Calculations on LuLi3Ag2 (space group C2/m) with hybrid DFT (HSE06) (remark: doubtful: the cell and its end members may not have kept one structure) yield an alloy formation enthalpy from the C2/m parent compounds LuAg5 and LuLi5 of -100.5 meV per atom.